First-principles data

Crystal; Case; Functional; Remark; Result
reaction Ru(cymene)(chd)* → Ru(cyclo[C(CH(CH3)2)CHCHC(CH2)CHCH])(chd)* + H* on Ru(0001) precovered with 5.0 H per nm²; 1.59 nm² cell, chd: 1,3-cyclohexadiene, cymene: p-cymene; harmonic transition-state theory on RPBE//rev-vdW-DF2; "the search may have missed a lower arrangement of the layer; may be too fast, as any rise to the separated fragments isn't counted; the reactant is unbound in this method, so this means little"; "log₁₀ of the forward rate constant kf (s⁻¹) at 200 °C 9.9; log₁₀ of the forward rate constant kf (s⁻¹) at 300 °C 10.5; log₁₀ of the forward rate constant kf (s⁻¹) at 400 °C 10.9"
CH3CO* + O* → CH2CO* + OH* on Ir(211); -; harmonic transition-state theory on rev-vdW-DF2; "this method missed its lab check on barriers; the barrier may be too low, as DFT didn't follow the whole path"; "log10 of the forward rate constant in s⁻¹ at 200 °C, per site at unit coverages -4.4; log10 of the forward rate constant in s⁻¹ at 300 °C, per site at unit coverages -1.7; log10 of the forward rate constant in s⁻¹ at 400 °C, per site at unit coverages 0.3; 300 °C reverse rate constant per site at unit coverages, log10(k/s⁻¹) 0.7"
the reaction SiCl4* → SiCl3* + Cl* on Rh(211); -; harmonic transition-state theory on optB88-vdW//rev-vdW-DF2; "the same calculation in rev-vdW-DF2 missed its lab check on barriers; the saddle is mainly another motion than the bond's breaking; further bonds break past the saddle"; "log₁₀ of the forward rate constant kf (s⁻¹) at 200 °C 11.0; log₁₀ of the forward rate constant kf (s⁻¹) at 300 °C 11.2; log₁₀ of the forward rate constant kf (s⁻¹) at 400 °C 11.4; 300 °C reverse rate constant per site at unit coverages, log10(k/s⁻¹) -6.7; log10 γ at 300 °C, γ = reaction probability per gas-surface collision 0.0"
reaction SiN(CH3)2* + H* → HN(CH3)2* + Si* on Si-terminated MnP-type RhSi(011) (axes b < a < c); -; harmonic transition-state theory on rev-vdW-DF2; "this method missed its lab check on barriers; only an estimate, as no saddle converged"; "log10 of the forward rate constant in s⁻¹ at 200 °C, per site at unit coverages 5.7; log10 of the forward rate constant in s⁻¹ at 300 °C, per site at unit coverages 7.0; log10 of the forward rate constant in s⁻¹ at 400 °C, per site at unit coverages 7.9; 300 °C reverse rate constant per site at unit coverages, log10(k/s⁻¹) 5.0"